CdHfO3 (R-3, rhombohedral); MACE-MPA-0 (machine-learned potential); ΔHf: -2.68 eV atom⁻¹
BiO4Ta (P-1, triclinic), Gd_{Ta} center (site 1 of 2), 1 of 4 replaced; PBEsol+SOC; total spin magnetic moment of the cell: 6.954 μB; largest atomic spin magnetic moment: 6.721 μB; magnitude of the largest atomic orbital magnetic moment: 0.014 μB
AuMgPtSc (110) (F-43m, cubic), 11.5 Å thick; MS0; work function φ: 3.97 eV
TaV5W4 (110) (P4/mmm, tetragonal), 8.7 Å thick; r²SCAN; mean NN distance: 2.581 angstrom; separation of the film's two opposite outermost atomic planes: 6.428 angstrom; minimum atomic pair distance r_min: 2.529 angstrom
Al3Ga7 (C2/m, monoclinic); PBEsol; mean atomic volume: 17.1 A^3/atom
AsGa3Sb2 (Pmm2, orthorhombic), neutral As_{i} center, 24-site supercell, all Δμ = 0 relative to the elemental phases; HSE06 (remark: doubtful: it includes the strain energy of another functional's geometry); ΔEf: 2.55 eV
CrMnO8Ti2 (Cm, monoclinic); PET-OMat-S (machine-learned potential); bulk modulus K: 164 GPa
Ge2Si2Ti5W (100) (Cmmm, orthorhombic), 7.1 Å thick; HSEsol; DOS near EF (about ±0.2 eV): 0.563 states/eV per atom
Al2MgO4 (I41/amd, tetragonal); HSE06; calculated largest eigenvalue gap in the neighborhood of the Fermi level: 7.205 eV; calculated energy gap between occupied and unoccupied states: 7.205 eV
MnV3 (Fm-3m, cubic); MVS; calculated Eg: 0.00 eV
Co3Hf2Si4 (001) (P21/c, monoclinic), 9.6 Å thick; r²SCAN; mean NN distance: 2.346 angstrom; separation of the film's two opposite outermost atomic planes: 8.990 angstrom; minimum atomic pair distance r_min: 2.216 angstrom
C3Mo2Ta2 (010) (C2/m, monoclinic), 7.7 Å thick; HSE06 (remark: doubtful: it includes the strain energy of another functional's geometry); surface energy: 3.41 J m-2
Al3EuMg (F222, orthorhombic); PBEsol; bulk modulus K: 55 GPa
Nb4Pt (C2/m, monoclinic); PBEsol; mean atomic volume: 16.8 A^3/atom
CrPt5As (P4/mmm); PBEsol; cell parameter a: 3.903 angstrom; unit-cell edge length c: 7.097 angstrom
S4SnW (Cm, monoclinic), Fe_{W} center, 1 of 6 replaced; HSE06; DOS near EF (about ±0.4 eV): 0.150 states/eV per atom; spin polarization P close to the Fermi level: 9.22 %; total spin magnetic moment of the cell: 0.190 μB; largest atomic spin magnetic moment: 2.739 μB